La2IrAgZn (space group P-1, No. 2), neutral Zn-on-La antisite (Zn_La) (3-fold site), 30-atom cell, from the pure elements by rev-vdW-DF2 (remark: doubtful: it includes the strain energy of another functional's geometry) → formation energy 1.35 eV
LaGaAl3 (space group I4mm, No. 107), neutral Al monovacancy (V_Al) (5-fold site), 45-atom cell, from the pure elements by PET-OMat-S (machine-learned potential) → formation energy 0.50 eV
In5Ga3As3Sb5 (space group Cm, No. 8), neutral In monovacancy (V_In) (site 4 of 5), 32-atom cell, from the pure elements by PBEsol (remark: doubtful) → formation energy 1.83 eV
Cd2Zn4S5Se (space group Cm), neutral Li interstitial, 36-atom cell, from the pure elements by rMS-RPBEl (remark: doubtful: it includes the strain energy of another functional's geometry) → formation energy 0.21 eV
RhHg2 (space group P4/mmm, No. 123), neutral Hg-on-Rh antisite (Hg_Rh), 24-atom cell, Rh-rich by PET-OMat-S (machine-learned potential) → formation energy 1.01 eV
NiAu2Zn (space group P4/mmm, No. 123), neutral Ni-on-Au antisite (Ni_Au), 32-atom cell, from the pure elements by HSE06 (remark: doubtful: it includes the strain energy of another functional's geometry) → formation energy 0.36 eV
Ru4IrNiAl4 (space group P4mm, No. 99), neutral Ir monovacancy (V_Ir), 40-atom cell, from the pure elements by MACE-MPA-0 (machine-learned potential) → formation energy 0.80 eV
NbPt3Ni8 (space group P3m1), neutral Ni vacancy (site 1 of 4), 36-atom cell, from the pure elements by PET-OMat-S (machine-learned potential) → formation energy 1.12 eV
Sr7H12Br2 (space group P-6, No. 174), neutral H monovacancy (V_H) (14-fold site), 63-atom cell, from the pure elements by MACE-MPA-0 (machine-learned potential) → formation energy 1.10 eV
In3GaAl2Sb6 (space group P2, No. 3), neutral In monovacancy (V_In) (site 1 of 2), 24-atom cell, from the pure elements by HSE06 (remark: doubtful: it includes the strain energy of another functional's geometry) → formation energy 3.11 eV
Cd2ZnTe3 (space group Pm, No. 6), neutral Te monovacancy (V_Te) (site 4 of 6), 24-atom cell, from the pure elements by LDA (remark: doubtful: it includes the strain energy of another functional's geometry) → formation energy 3.19 eV
RhZn2Ga (space group P4/mmm), neutral Zn vacancy, 32-atom cell, from the pure elements by MACE-MPA-0 (machine-learned potential) → formation energy 0.40 eV